Within r2SCAN meta-GGA, hexagonal NiFeSi [P6₃/mmc, no. 194] is found to have a shortest Ni–Si distance of 2.28 Å and a shortest Fe–Fe distance of 2.48 Å.

trigonal ordered Zr₀.₇₅Ti₀.₂₅Mn₂ [P3m1, no. 156] was studied in r2SCAN meta-GGA, where its plasma energy equals 1.70 eV, its root-mean-square Fermi velocity equals 1.89 ×10⁵ m/s, its ρ0 × λ equals 34.8 ×10⁻¹⁶ Ω m², its minimum plasma frequency equals 1.54 eV, its ωp,max equals 1.98 eV and its product of bulk resistivity and mean free path (ρ0λ) along the optimal axis equals 26.6 ×10⁻¹⁶ Ω m².

Within r2SCAN meta-GGA, tetragonal AlIr₅Y₂B₂ [P4/mbm, no. 127] is found to have a B 2p orbital occupancy per atom of 2.5 and a centre of gravity of the occupied B 2p states with respect to the Fermi energy of -5.06 eV.

trigonal Ac₂SiCl₂ [P3̄m1, no. 164] was studied in r²SCAN+rVV10 shifted to the HSE06 gap, where its long-wavelength index of refraction equals 3.02, its clamped-ion dielectric permittivity ε(∞) equals 9.13, its refractive index at a wavelength of 589 nm equals 2.76, its Δn (long-wavelength limit) equals 0.426, its double refraction for 589 nm light equals 0.710 and its absorption threshold for vertical transitions at α = 1 μm⁻¹ equals 1.07 eV.

Within r2SCAN meta-GGA, tetragonal CuPt₆Pd [P4/mmm, no. 123] is found to have an ε2 at 3 eV excluding the intraband (Drude) term of 10 and an ε2 at 5 eV excluding the intraband (Drude) term of 4.6.

Within r²SCAN+U, monoclinic Mg₄Cu₅Te₃O₁₈ [C2/c, no. 15] is found to have a magnitude of ms(Cu) with SOC of 0.71 Bohr magnetons.

monoclinic GaKH₃BP₂O₁₀ [C2/c, no. 15] was studied in r2SCAN meta-GGA, where its H 1s orbital occupancy per atom equals 0.4, its mean energy of the filled hydrogen 1s states measured from the valence band edge equals -6.83 eV, its B 2p orbital occupancy per atom equals 1.1, its mean energy of the filled boron 2p states measured from the valence band edge equals -6.40 eV, its P 3p orbital occupancy per atom equals 1.1 and its mean energy of the filled phosphorus 3p states measured from the valence band edge equals -5.10 eV.

Within r2SCAN meta-GGA, Hf2IrIn [P4/mmm] is found to have a magnetic moment of 0.0 μB per atom.

NaGdMgWO6 [P21] was studied in HSE06 hybrid DFT, where its calculated band-gap energy equals 5.0 eV.

Li5PtO5 [C2/m] was studied in r2SCAN meta-GGA, where its average volume per atom equals 9 Å³ per atom.

Within r2SCAN meta-GGA, monoclinic Sn₃Au₂Ca [C2/m, no. 12] is found to have a σ_abs/V for a small spherical nanoparticle in water at λ = 400–700 nm of 14 μm²/μm³ and a σ_abs/V for a small spherical nanoparticle in water at λ = 700–1350 nm of 4.2 μm²/μm³.

Within r2SCAN meta-GGA, orthorhombic NaAgN₂O₄ [Fdd2, no. 43] is found to have a band-gap shift per unit pressure of -157 meV/GPa, a calculated ∂Eg/∂(ln V) of 3.34 eV, a calculated direct band gap deformation potential ∂Eg,dir/∂ln V of 2.95 eV and an incompressibility K of 21.3 GPa.